HfTe [P4/nmm] by r²SCAN+D3 → volume 24.6 Å³/atom
Mg4Li3NaSb4O16 [C2] by r2SCAN meta-GGA → volume 11.5 Å³/atom
Na7Mg8CdOF23 [Pm], (010) surface by r²SCAN+rVV10 → surface energy 0.78 J/m2
AlIn2Ni2 [P-3m1] by DFT (PBEsol) → bulk modulus 121 GPa